First-principles data

Co2Al2Si (P-3m1), -2% uniaxial strain along [0001] by DFT-r2SCAN => lattice constant a 3.876 Å, lattice constant c 4.808 Å, density 5.307 g/cm³, mean distance to the nearest neighbour 2.352 Å, shortest distance from Al to its first shell of neighbours 2.379 Å, longest distance from Al to its first shell of neighbours 2.819 Å
Rh2BaB2 (I4/mmm) by MS2 (remark: doubtful: it includes the strain energy of another functional's geometry) => energy of formation -0.4 eV/atom
MoAs2 (C2/m), at 20 GPa by DFT-r2SCAN => longest distance from Mo to its first shell of neighbours 3.179 Å, change in volume -10.01 %
Ca2ZnO3 (P-3m1) by DFT (LDA) (remark: without LO-TO splitting) => top optical phonon 535 cm-1
RuPd (P4/nmm) by DFT-r2SCAN => volume 14 Å³/atom
Ag2PbS2 (P-3m1) by DFT (LDA) => elastic constant C44 28.02 GPa, Poisson's ratio (Hill average) 0.367, longitudinal speed of sound in a polycrystal 3.733 km/s, transverse speed of sound in a polycrystal 1.710 km/s, elastic Debye temperature 209.3 K
Pb4S2SeTe (I-42m) by MACE-MPA-0 (machine-learned potential) (remark: without LO-TO splitting) => top optical phonon 189 cm-1
SrCaPt2Mg (Imm2), on the lattice of SrCaPt2Ga by DFT-PBEsol => density of states within about 0.2 eV of the Fermi level 0.407 states/eV per atom